According to r2SCAN+rVV10, BaSrRhZn (R3m) has a Bader volume averaged over Ba sites of 40.5 Å^3, a Bader volume averaged over Sr sites of 40.2 Å^3, a Bader volume averaged over Rh sites of 32.9 Å^3 and a Bader volume averaged over Zn sites of 21.9 Å^3.